glassy InGaZnO4, O atom (bonded to 1 In and 2 Ga; 3.98 Å from the defect) at interstitial H (charge -1; as H on metal; nearest metals Ga at 1.7 Å, Zn at 1.7 Å, Ga at 3.0 Å, In at 3.3 Å and Ga at 3.4 Å) | r²SCAN (remark: not checked against measurements; a learned potential made the glass; the structure isn't a minimum in HSE06; usually not the lowest form at this charge; without the cell's charged background, about 0.2 eV higher per unit of positive charge; with the core hole its sign may differ) | ΔEB(O 1s, initial state) with respect to the pristine-film O average: -0.07 eV | O 1s binding energy shift without final-state effects, relative to the same atom in the absence of the defect: -0.32 eV
amorphous SiO2 surface bearing 4.1 OH groups per nm², trimethoxy(propyl)silane adsorbed, 1.45 nm² cell, gas at 10 Pa | transition-state theory on r2SCAN+rVV10 (remark: not checked against measurements; one patch of a glass that a learned potential made; the slab has a lower form) | log10 of the equilibrium fractional coverage of the molecular (non-dissociated) precursor state at 250 °C, ignoring its reactions: -3.6